{"formula": "amorphous SiO2 network", "case": "reaction Si-O + NH3 → Si-NH2 + H-O of one molecule with one Si-O bond, lowest identified by screening such bonds", "xc": "PBE0-D3(BJ) on r2SCAN+rVV10 geometries", "remark": "the same calculation in r2SCAN+rVV10 missed its lab check on reaction energies; a learned potential made the glass", "ΔE_rxn (vs. free molecule + empty glass, negative = favourable) [eV]": -0.42}
{"formula": "(100)-oriented 180° domain boundary in polar orthorhombic HfO2, space group Pca2_1", "case": "with the tetragonal pattern reversed and the polar layers in register, at -1% biaxial strain across the polar axis", "xc": "LDA on r2SCAN+rVV10 geometries", "remark": "not checked against measurements", "σ_DW [mJ/m²]": 220.8, "domain-wall propagation barrier for one step of the whole wall, O crossing the cation plane [mJ/m²]": 49.0}